Task: estimate the r2SCANh result for Cu₁₂TaO₄(PO₄)₃ in P3m1, trigonal.
Answer: net magnetic moment 0.0 μB per atom